First-principles data

| formula | space group | case | functional | remark | result |
|---|---|---|---|---|---|
| Ta at the Σ11 (113)[1-10] symmetric tilt grain boundary of fcc Rh | - | one solute per 0.84 nm² of GB, occupying the Rh site that is most compressed | DFT (r2SCAN) | this method missed its lab check | solute binding energy relative to a substitutional site in bulk Rh, negative if bound 0.04 eV |
| acac* + O* → CH3C(O)CHC(CH2)O* + OH* on the Mo(321) surface | - | acac: acetylacetonate | r2SCAN+rVV10//rev-vdW-DF2 | the same calculation in rev-vdW-DF2 missed its lab check | ETS − EIS, with the reactants adsorbed separately as the initial state 1.33 eV |
| bare rutile TiO2(110) | - | ligand transfer O* + SO2Cl2 → O-SO2Cl* + Cl*, which hands Cl to a top Ti atom (originally bonded to 5 O), 1.15 nm² cell | r2SCAN+rVV10 | sensitive to the slab's thickness | r(Cl-Ti) at the TS, bond formed 2.49 Å; r(S-O) at the TS, bond formed 2.01 Å; r(S-Cl) at the TS, bond broken 2.60 Å; ν_imag of the transition state (lower bound) 194 cm-1 |
| 5-fold site of α-AlF3(01-12) | - | reaction Al(CH3)* + F* + Al(CH3)3(g) → Al(CH3)2* + AlF(CH3)2(g) at a top Al atom (originally bonded to 5 F), 1.92 nm^2 surface supercell | r2SCAN+rVV10 | not checked against measurements; a state may be metastable | reaction energy of ligand uptake 1.10 eV |
| reaction Ir(acac)(CO)2* → Ir(acac)(CO)* + CO* on Ir(111) | - | acac: acetylacetonate | RPBE//rev-vdW-DF2 | - | activation energy (Ea) relative to the adsorbed reactant state 0.79 eV; TS energy vs. gas-phase reactant -0.18 eV |
| gas-phase reaction Ru(chd)(CO)2 + Si(OOH)(OSiH3)3 → RuH(OOSi(OSiH3)3)(chd)(CO)2 | - | second reactant: a molecular model of a hydroperoxide; surface modeled: silica; chd: 1,3-cyclohexadiene | transition-state theory with Eckart tunneling on PBE0-D3(BJ)//ωB97X-D3(BJ) | not checked against measurements | common logarithm of the high-pressure limiting rate coefficient in cm³ molecule⁻¹ s⁻¹ at 100 °C -24.5; common logarithm of the high-pressure limiting rate coefficient in cm³ molecule⁻¹ s⁻¹ at 200 °C -23.1; common logarithm of the high-pressure limiting rate coefficient in cm³ molecule⁻¹ s⁻¹ at 300 °C -22.2; common logarithm of the high-pressure limiting rate coefficient in cm³ molecule⁻¹ s⁻¹ at 400 °C -21.5 |
| amorphous InGaZnO4 (cooled at 3 K/ps) | - | O atom (bonded to 1 Ga and 3 Zn; 3.35 Å from the defect) at an O vacancy (charge +2; the missing O was bonded to 2 In and 1 Zn; nearest metals In at 2.2 Å, Zn at 2.5 Å, Ga at 2.9 Å, In at 3.4 Å and Zn at 3.5 Å) | DFT (r2SCAN) | not checked against measurements; a learned potential made the glass; without the cell's charged background, about 0.2 eV higher per unit of positive charge; with the core hole its sign may differ | O 1s XPS binding energy shift (initial-state approximation) referenced to the mean of all O sites in the defect-free film 0.98 eV; ΔEB(O 1s, initial state) with respect to the same site in the defect-free cell 0.27 eV |
| one H atom captured in an O vacancy in a-InGaZnO_x (In:Ga:Zn = 2:1:2) | - | averaged across sites | HISS | a learned potential made the glass; not checked against measurements | Ea,min of a single metal-to-metal H hop, q = +1 1.88 eV |
| HfCo2Si2 | I4/mmm | - | DFT (r2SCAN) | not checked against measurements | ballistic-limit conductance per cross-sectional area, current crossing the (001) plane 0.748 ×10¹⁵ S/m²; ballistic-limit conductance per cross-sectional area, current crossing the (100) plane 0.500 ×10¹⁵ S/m²; ballistic-limit conductance per cross-sectional area, current crossing the (110) plane 0.479 ×10¹⁵ S/m²; ballistic-limit conductance per cross-sectional area, current crossing the (101) plane 0.534 ×10¹⁵ S/m²; ballistic-limit conductance per cross-sectional area, current crossing the (111) plane 0.508 ×10¹⁵ S/m²; mean ballistic G/A, averaged over all planes 0.588 ×10¹⁵ S/m² |
| hydroxyl-covered monoclinic HfO2(001) with a bridging OH density of 7.6 × 10¹⁴ cm⁻² | - | surface O atom (bonded to H and 2 Hf, and to Hf of the adsorbate; level with the adsorbate-free surface's top heavy atom) beside the adsorbed product of the step O-H* + Hf(NEtMe)4 → O-Hf(NEtMe)3* + HNEtMe, areal coverage of 0.95 per square nanometer | r2SCAN on r2SCAN+rVV10 geometries | the product may have lower forms | ground-state QTAIM charge of O -1.33 e; Q_Bader of O (final state, incl. core-hole charge) -0.87 e |
| one Ta atom on free-standing pristine monolayer 1T-PtSe2 | - | - | HSE06+rVV10 on r2SCAN+rVV10 geometries | the same calculation in r2SCAN+rVV10 missed its lab check; may not be converged | binding energy at the most stable site, relative to the free atom (positive = bound) 7.23 eV; transition-state energy relative to the isolated atom, for passage through the sheet -5.89 eV |
| gas-phase dissociative electron attachment e⁻ + GeMe3(NHMe) → GeMe2(NHMe)⁻ + CH3 | - | - | r2SCAN-D4//ωB97X-D3(BJ) | not checked against measurements | thermodynamic threshold (T = 0 K) 1.85 eV |
| B2 GaRh | Pm-3m | structure optimized with r2SCAN | DFT (r2SCAN) | - | ballistic-limit conductance per cross-sectional area, current crossing the (001) plane 0.570 ×10¹⁵ S/m²; ballistic-limit conductance per cross-sectional area, current crossing the (110) plane 0.496 ×10¹⁵ S/m²; ballistic-limit conductance per cross-sectional area, current crossing the (111) plane 0.512 ×10¹⁵ S/m² |
| h-boron nitride | - | As substitutional on N (As_N) | r2SCAN+rVV10 | - | unpaired-electron count n_unp at a net charge of +1 1; unpaired-electron count n_unp at a net charge of 0 0.0; unpaired-electron count n_unp at a net charge of -1 1; m_loc(As), q = -1, PAW-sphere projection 0.01 μ_B |
| tetragonal (P42/nmc) HfO2 with Zr on 25% of the cation sites | - | stress-free, one quasi-random Hf24Zr8O64 cell | hybrid DFT (HSE06) | - | shortest pseudocubic lattice parameter 5.062 Å; median of the three pseudocubic lattice parameters 5.062 Å; largest pseudocubic lattice parameter 5.190 Å |
| amorphous In-Ga-Zn oxide (In:Ga:Zn = 5:1:3) | - | Zn atom (bonded to 5 O; 3.82 Å from the defect) at an O vacancy (charge +2; the missing O was bonded to 3 In and 1 Ga; nearest metals In at 2.3 Å, In at 2.3 Å, Ga at 2.5 Å, In at 2.6 Å and In at 3.4 Å) | LAK on r2SCAN geometries | such values missed their lab check; a learned potential made the glass | ⁶⁷Zn quadrupole coupling C_Q (eQV_zz/h) -7.4 MHz |